Calculated properties

amorphous Al62Si21B17 oxynitride with 47% N was studied in r2SCAN with HSE06's shift (remark: a learned potential made the glass), where its theoretical Tauc band gap equals 4.900 eV and its n (λ = 633 nm) equals 1.846.
Within r2SCAN, amorphous Ge8As5Se71S16 (remark: a learned potential made the glass) is found to have a static relative permittivity of 7.719.
Within r2SCAN+rVV10, non-crystalline Hf0.51Al0.49O1.411N0.23 (remark: a learned potential made the glass; this method failed its lab check; its conductivities tend to be low) is found to have a k_AF (T = 600 K) of 1.10 W/m·K.
Within r2SCAN+rVV10, amorphous Al55Ba35B10 oxide (remark: a learned potential made the glass) is found to have a harmonic specific heat at 500 K of 0.581 J/(g K) and a harmonic specific heat at 600 K of 0.607 J/(g K).
Within r2SCAN+rVV10, amorphous Mg29Zn29Ga23Hf19 oxide (remark: a learned potential made the glass) is found to have a dielectric constant (electronic part) of 3.63 and a static relative permittivity of 12.9.
Within r2SCAN, non-crystalline 67.1SiO2·24.2Ta2O5·8.7MgO (remark: a learned potential made the glass) is found to have a formation energy E_f of -2.928 eV per atom.
non-crystalline 37.3Al2O3·50.7SiO2·11.9B2O3 was studied in r2SCAN+rVV10 (remark: a learned potential made the glass), where its harmonic specific heat at 500 K equals 1.02 J/(g K) and its harmonic specific heat at 600 K equals 1.09 J/(g K).
Within r2SCAN, a-Si32.5B4.9O43.2N19.4 (remark: a learned potential made the glass) is found to have a static relative permittivity of 4.861.
Within r2SCAN, non-crystalline 85.1SiO2·6.3P2O5·4.6B2O3·4Al2O3 (remark: a learned potential made the glass) is found to have a static relative permittivity of 4.079.
Within r2SCAN, non-crystalline Fe56B20P24 (remark: a learned potential made the glass) is found to have a mass density of 6.35 g/cc.
Within r2SCAN, interstitial C in amorphous AlN (mean over sites) (remark: the same calculation in HSE06 failed its lab check in oxides; a learned potential made the glass) is found to have a transition level ε(2+/0) measured from the VBM of 1.24 eV, a transition level ε(0/2−) measured from the VBM of 1.85 eV and a transition level ε(0/3−) measured from the VBM of 2.19 eV.
non-crystalline 47.9In2O3·20.2Ga2O3·31.9SnO2 was studied in r2SCAN+rVV10 (remark: a learned potential made the glass), where its mass density equals 6.52 g/cc.